Ti2WMoTe8 in P-6m2, +1.6% uniaxial strain along [1-100], other dimensions held by optB88-vdW => N(E) within ~0.4 eV of E$_{F}$ 0.396 states/eV per atom
Mo1 S1 Te1 in F-43m by PBE+SOC => N(E) within ~0.4 eV of E$_{F}$ 0.670 states/eV per atom